Ag2PbBr4(110) surface (space group #12), 12.7 Å thick by PBEsol -> CBM depth below vacuum 4.0 eV